First-principles data

Ru$_3$AuAlB$_7$ in Pm, monoclinic, +2% isotropic strain within the (001) plane by WC => N(E) within ~0.4 eV of E$_F$ 0.298 states/eV per atom